Computed values

## elemental ruthenium (space group P63/mmc, #194), ordered Al-for-Ru substitution (1 per 16 Ru sites), cell formula Ru15Al, SG P-6m2, charge 0, tensile axis [0001], other σ_ij = 0
r2SCAN results
remark: run without spin, though a magnetic state lies lower at the highest stress
tensile Cauchy stress σ at a strain of 1%: 4.90 GPa
tensile Cauchy stress σ at a strain of 2.5%: 11.8 GPa
tensile Cauchy stress σ at a strain of 5%: 21.6 GPa
tensile Cauchy stress σ at a strain of 7.5%: 29.4 GPa
tensile Cauchy stress σ at a strain of 10%: 32.9 GPa
tensile Cauchy stress σ at a strain of 12.5%: 33.9 GPa